Crystal  Case  Theory  Remark  Reaction energy for initial slab + free projectile → relaxed slab + outgoing species at rest [eV]
clean Si(100)-p(2×2) with buckled dimers  one impact of a neutral 75 eV Ar atom, incident along the normal, aimed at a point 0.1 Å from the highest Si atom, on a line that passes 0.10 Å from Si at the top and 1.82 Å from Si 1.4 Å below the top, slab at 0 K  r2SCAN+rVV10 on r2SCAN geometries  not checked against measurements; one trajectory, not a mean  8.80